crystal & symmetry & case & theory & remark & result \\
\hline
H/GaAs(110) with 11.8 H atoms nm⁻² adsorbed on the originally clean surface & - & reaction H(g) → H(surface), cell area 1.35 nm² & RPBE//r2SCAN+rVV10 & r2SCAN+rVV10 missed its lab check on metals; a rebuilt layer, which a real surface needn't reach & average reaction energy from zero to this coverage -2.18 eV \\
a 5-atom Mn cluster on bare TiC(100) & - & lowest heaped or upright form & r2SCAN+rVV10 & - & shortest Mn-Mn distance in the cluster 2.59 angstrom; nearest-neighbour distance to surface C 1.95 angstrom; Q_Bader of the cluster 1.17 e; cluster-projected net spin moment, Hirshfeld scheme 5.0 Bohr magnetons; energy to detach the cluster from the support with its shape held frozen (positive if bound) 8.60 eV \\
bare monoclinic ZrO2(-111) & - & ordered monolayer of the carboxylic acid C12H24O2 (R-COOH → RCOO* + H*, R = undecyl, H* on a surface anion), 4.51 molecules per nm², 2 per cell & rev-vdW-DF2 & this kind of calculation missed its lab check; such tilts were far too large & avg. tail tilt vs. surface normal 42 degrees \\
SiO₂/Si₀.₅Ge₀.₅(001) strained to Si & - & Si dangling bond (backed by two Si and one Ge, a centre of the Pb family) with P in place of the Si near the interface, Si₀.₅Ge₀.₅ side of interface 1, d = 0.9 Å & DFT-r2SCAN & one site in one model; not checked against measurements & passivation reaction energy (negative if exothermic) exchanging atoms with black P and Si (Fermi level at mid-gap of Si0.5Ge0.5) -1.41 eV \\
(0001)-oriented wurtzite Zn₀.₆₇Mg₀.₃₃O between short-circuited carbon-terminated TaC(111) electrodes & - & single-domain film of 8 cation layers, zigzag-chain ordering of the minority cation, abrupt interfaces, rocksalt TaC coherently strained to the film & r2SCAN+rVV10 & the same calculation in HSE06 missed its lab check; a band edge is near the Fermi level in r2SCAN+rVV10, so carriers may spill into the film & n-type Schottky barrier with polarisation pointing away from the interface -0.79 eV; Φn (P pointing toward the interface) 1.16 eV; hole SBH at the interface on the tail side of the polarization vector 2.91 eV; φBp at the interface where P points from the film into the electrode 0.96 eV \\
a-In–Ga–Zn–O with cation ratio In:Ga:Zn = 5:1:3 & - & O atom (bonded to 1 In and 3 Zn; 2.42 Å from the defect) at an O vacancy holding two H (charge 0; as two H on metals; the missing O was bonded to 2 In, 1 Ga and 1 Zn; nearest metals Zn at 2.1 Å, Ga at 2.1 Å, In at 2.2 Å, In at 2.3 Å and In at 3.4 Å) & LAK on r2SCAN geometries & such values missed their lab check; a learned potential made the glass & ¹⁷O quadrupolar coupling constant C_Q -1.56 MHz \\
am-InGaZnO₄ & - & Ga atom (bonded to 4 O; 3.07 Å from the defect) at an O vacancy with one H 2.3 Å away (charge +1; as H on metal; the missing O was bonded to 1 In, 1 Ga and 2 Zn; the metals nearest to the vacant site are Ga at 2.0 Å, Zn at 2.2 Å, Zn at 2.4 Å, In at 3.0 Å and Ga at 3.1 Å) & DFT-r2SCAN & not checked against measurements; a learned potential made the glass; without the cell's charged background, about 0.2 eV higher per unit of positive charge; with the core hole its sign may differ & initial-state Ga 1s core-level shift (CLS) from the mean Ga binding energy in the defect-free film 0.20 eV; initial-state Ga 1s core-level shift (CLS) from the same atom's binding energy in the pristine structure 0.20 eV \\
rutile TiO2 & P42/mnm & Rh on Ti's site, net spin 1 μB at charge 0 and 0 μB at charge -1 & HISS + one-dimensional multiphonon theory with HSE06 coupling & depends on the cell's size; the host also self-traps holes; other routes probably dominate; such values missed their lab check badly, and real capture can be far faster & hole capture cross-section σp at 300 K via direct multiphonon emission, defect charge q = -1 before capture 2e-16 cm² \\
Si(100) p(2×2) with buckled dimers and no adsorbates & - & reaction H2O → OH* + H* (dissociative adsorption), simulation cell of area 1.18 nm² & r2SCAN+rVV10 & the path was followed in a higher electronic state & change in the cell's outward dipole with the products adsorbed, from the surface before the step 0.16 e Å \\
gaseous ZnMe(NEt2) & - & name: (diethylamido)(methyl)zinc & binary-encounter-Bethe (BEB) theory on G0W0 levels//ωB97X-D3(BJ) & not checked against measurements & total electron impact ionisation cross-section at 50 eV 19.0 Å²; total electron impact ionisation cross-section at 70 eV 20.3 Å²; total electron impact ionisation cross-section at 100 eV 20.0 Å²; total electron impact ionisation cross-section at 200 eV 16.4 Å²; total electron impact ionisation cross-section at 500 eV 10.1 Å²; total electron impact ionisation cross-section at 1000 eV 6.27 Å² \\
fluorinated monoclinic ZrO₂(-111) surface at a F coverage of 18.0 nm⁻² & - & reaction Zr(C2H5)* + F* + C2H6(g) → Zr(C2H5)2* + HF(g) at a top Zr atom (originally bonded to 6 F; already out on the surface, 6.4 Å from its lattice site), on a reconstructed surface, cell area 1.33 nm² & RPBE//r2SCAN+rVV10 & not checked against measurements; includes a rearrangement of the surface; the surface has many rebuilt forms, and lower ones may exist; the surface is metastable, as it has a lower form & energy change on ligand uptake 1.66 eV \\
reaction Ta((CH3)3CN)(N(CH3)2)3(NH3)* → Ta((CH3)3CN)(HN(CH3)2)(N(CH3)2)2(NH2)* on N-terminated ε-TaN(10-11) & - & - & harmonic transition-state theory on optB88-vdW//rev-vdW-DF2 & the same calculation in rev-vdW-DF2 missed its lab check on barriers; a pose with a barely broken bond is lower; further bonds break past the saddle & base-10 logarithm of the forward reaction rate constant in s⁻¹ at 200 °C 4.4; base-10 logarithm of the forward reaction rate constant in s⁻¹ at 300 °C 6.1; base-10 logarithm of the forward reaction rate constant in s⁻¹ at 400 °C 7.3 \\